First-principles data

With PBEsol, we obtain for chalcopyrite zinc tin arsenide [I-42d, tetragonal] (-1% equibiaxial strain in (001)) a strain-induced change in total energy of 1.401 meV per atom and a ⟨σ∥⟩ (tension positive) of -0.916 GPa.
Calculations on CrWTiC3 [P3m1, trigonal] with r2SCAN yield a density ρ of 8.986 g/cm3, a mean nearest-neighbor separation of 2.131 angstrom, an a-axis lattice constant of 3.046 angstrom, a lattice constant c of 7.353 angstrom and an average distance from the Cr site to its 6 nearest neighbors of 2.114 angstrom.
With r2SCAN+rVV10, we obtain for LaAg2Si2 [Fmmm] an electronic density of states near the Fermi level (within about 0.4 eV) of 0.253 states/eV per atom.
Calculations on NbAgRu [P63/mmc] with rVV10 yield an electronic density of states near the Fermi level (within about 0.2 eV) of 1.266 states/eV per atom.
With evGW0@r2SCAN, we obtain for In4CdP4Se [R3m, rhombohedral] a calculated direct band gap of 1.227 eV.
With HSE06, we obtain for MoScN3 [Ama2, orthorhombic] (remark: without LO-TO splitting) a highest optical phonon frequency at Γ of 959 cm-1.
With HSE06, we obtain for GaRh2BaAs [I4mm, tetragonal] (+1% equibiaxial strain in (100)) a calculated bandgap energy of 0.00 eV.
With HISS, we obtain for InAlGa2As3Sb [Cm, monoclinic] a CBM effective mass of 0.09 m0.